Calculated properties

Task: estimate the PBEsol result for Cu3InSe4 (I-42m, no. 121).
Answer: E_f -0.3 eV/atom

Q: What does r2SCAN, from the optical spectrum give for LiMgCdIn (Pmn21, no. 31)?
A: The ωp,intra is 6.12 eV.

Task: estimate the r2SCAN+rVV10 result for ordered InI0.5Br0.5 (Fm-3m, no. 225).
Answer: theoretical electronic band gap 0.9 eV

Task: estimate the r2SCAN+rVV10 result for La2Sn (I4/mcm, no. 140).
Answer: principal EFG component Vzz at La 12.80 10²¹ V/m², La quadrupolar asymmetry parameter ηQ 0.71 and frequency of the ¹³⁹La ±5/2 ↔ ±7/2 NQR transition 12.92 MHz